DFT results

formula  space group  case  method  remark  planar fault energy [mJ/m²]
cubic silicon carbide  F-43m, No. 216  (110) antiphase boundary, after sliding sideways from the ideal structure, under 2% compressive biaxial strain in the plane  LDA on r²SCAN geometries  not checked against measurements  2227